Simulation summary

crystal of GaAs grown at anion share 0.6 and a temperature of 875 °C, with beryllium doping of 10^19.83 per cm³ by HSE (33% exact exchange) defect energies in mass action -> log10 p (cm^-3) 19.83, log₁₀(solubility/cm⁻³) 20.08, supersaturation of the dopant -0.123 eV